First-principles data

* Nb$_{2}$Si$_{6}$Ti [C222, No. 21]: DFT-PBEsol density of states within about 0.2 eV of the Fermi level 0.253 states/eV per atom
* Pd2Si [Fm-3m]: DFT-PBE density of states within about 0.2 eV of the Fermi level 0.596 states/eV per atom, mean Fermi velocity 5.446 10⁵ m/s
* BrLiNV [P$\bar{6}$m2, No. 187], at 6 GPa: DFT (LDA) density of states within about 0.2 eV of the Fermi level 0.541 states/eV per atom, spin polarisation near the Fermi level -17.63 %, largest spin moment on one atom 0.673 μB
* 1T-PtSe$_{2}$ [P$\bar{3}$m1, No. 164]: rev-vdW-DF2 density of states within about 0.2 eV of the Fermi level 0.213 states/eV per atom, mean Fermi velocity 4.028 10⁵ m/s
* MoPtSe$_{2}$Te$_{2}$, 2D form: DFT (LDA) density of states within about 0.2 eV of the Fermi level 0.636 states/eV per atom
* rock-salt HgTe [Fm-3m], at 0.5 GPa: MS2 density of states within about 0.2 eV of the Fermi level 0.524 states/eV per atom, mean Fermi velocity 8.815 10⁵ m/s, enthalpy relative to the P3221 structure 33.24 meV/atom
* AsCdClPb [P3m1, No. 156]: DFT (LDA) density of states within about 0.2 eV of the Fermi level 0.238 states/eV per atom
* In$_{2}$Se$_{2}$SnTe$_{2}$, 2D form: rVV10 density of states within about 0.2 eV of the Fermi level 0.327 states/eV per atom
* LaScSi [I4/mmm, No. 139], on the lattice of LaScGe: DFT-PBE density of states within about 0.2 eV of the Fermi level 1.313 states/eV per atom
* BaFe$_{2}$O$_{6}$Zr [P4/mmm, No. 123]: DFT-PBEsol density of states within about 0.2 eV of the Fermi level 0.521 states/eV per atom, spin polarisation near the Fermi level -62.35 %, largest spin moment on one atom 2.232 μB
* AuGaSi [F$\bar{4}$3m, No. 216]: PW91 density of states within about 0.2 eV of the Fermi level 0.358 states/eV per atom, mean Fermi velocity 10.14 10⁵ m/s
* FeMnNi$_{3}$Pd$_{3}$ [P$\bar{4}$m2, No. 115], +1% uniaxial strain along [110]: DFT (LDA) density of states within about 0.2 eV of the Fermi level 0.782 states/eV per atom, spin polarisation near the Fermi level -44.93 %, largest spin moment on one atom 3.433 μB
* CuIn2SnO6 [P-6m2]: revPBE density of states within about 0.2 eV of the Fermi level 0.225 states/eV per atom, largest spin moment on one atom 0.520 μB
* CuAlTe2 [Amm2]: DFT (r2SCAN) density of states within about 0.2 eV of the Fermi level 0.224 states/eV per atom, mean Fermi velocity 8.957 10⁵ m/s
* AlCoCuPt [Pmmm, No. 47], at 9 GPa: DFT-PBE density of states within about 0.2 eV of the Fermi level 0.764 states/eV per atom, spin polarisation near the Fermi level -65.61 %, largest spin moment on one atom 0.974 μB
* AlRh [Pm$\bar{3}$m, No. 221], on the lattice of RhIn: SCAN density of states within about 0.2 eV of the Fermi level 0.372 states/eV per atom, mean Fermi velocity 3.980 10⁵ m/s
* cubic LiO$_{3}$W [Pm$\bar{3}$m, No. 221]: DFT-PBE (remark: doubtful) density of states within about 0.2 eV of the Fermi level 0.197 states/eV per atom
* C$_{3}$Ru$_{2}$ [P6$_{3}$/mmc, No. 194], on the lattice of Ru2B3: DFT-PBE density of states within about 0.2 eV of the Fermi level 0.725 states/eV per atom
* ScP2S4I [P4/mmm], at 4.5 GPa: DFT-PBEsol density of states within about 0.2 eV of the Fermi level 0.271 states/eV per atom
* Mo4STe7, sheet: rVV10 density of states within about 0.2 eV of the Fermi level 0.301 states/eV per atom
* CoPdRuSi$_{6}$ [Imm2, No. 44]: DFT-PBE density of states within about 0.2 eV of the Fermi level 0.228 states/eV per atom
* CNTi$_{2}$ [R$\bar{3}$m, No. 166], on the lattice of Hf2CN: DFT-PBE density of states within about 0.2 eV of the Fermi level 0.448 states/eV per atom, mean Fermi velocity 4.640 10⁵ m/s, Drude plasma energy (mean over directions) 5.114 eV, Drude plasma energy (in the basal plane) 5.255 eV, Drude plasma energy (along c) 4.820 eV, resistivity times mean free path, ρλ (mean over directions) 9.873 10⁻¹⁶ Ω m²
* ZrIr3Si3Ge [Pm]: DFT-PBE density of states within about 0.2 eV of the Fermi level 0.287 states/eV per atom
* CoNi$_{3}$Si$_{4}$ [R3, No. 146]: DFT-PBE density of states within about 0.2 eV of the Fermi level 0.302 states/eV per atom
* CN$_{3}$Zr$_{4}$ [R$\bar{3}$m, No. 166], +1.5% biaxial strain in the (10-10) plane, other dimensions held: DFT-PBEsol density of states within about 0.2 eV of the Fermi level 0.306 states/eV per atom, energy relative to the unstrained cell 9.929 meV/atom, mean in-plane stress, positive in tension 8.683 GPa
* Al$_{2}$C$_{3}$Zr$_{5}$ [R$\bar{3}$m, No. 166], -1.5% biaxial strain in the (0001) plane: DFT-PBEsol density of states within about 0.2 eV of the Fermi level 0.312 states/eV per atom, energy relative to the unstrained cell 8.131 meV/atom, mean in-plane stress, positive in tension -5.286 GPa
* TiNbMo2 [Imm2]: SCAN density of states within about 0.2 eV of the Fermi level 0.807 states/eV per atom, mean Fermi velocity 4.373 10⁵ m/s
* hcp Ir [P6$_{3}$/mmc, No. 194], -1% biaxial strain in the (0001) plane: DFT (LDA) density of states within about 0.2 eV of the Fermi level 1.070 states/eV per atom, energy relative to the unstrained cell 6.408 meV/atom, mean in-plane stress, positive in tension -7.472 GPa
* CHf$_{2}$N$_{2}$Zr [Imm2, No. 44]: DFT-PBEsol density of states within about 0.2 eV of the Fermi level 0.263 states/eV per atom
* Ag6AlBi [Pmm2]: DFT (LDA) density of states within about 0.2 eV of the Fermi level 0.287 states/eV per atom
* ScVC2 [R-3m], +0.75% biaxial strain in the (0001) plane: DFT (LDA) density of states within about 0.2 eV of the Fermi level 0.214 states/eV per atom, mean Fermi velocity 3.967 10⁵ m/s, energy relative to the unstrained cell 1.594 meV/atom, mean in-plane stress, positive in tension 3.549 GPa
* TiTaNb2N4 [P4/mmm], at 1.5 GPa: DFT-PBE density of states within about 0.2 eV of the Fermi level 0.463 states/eV per atom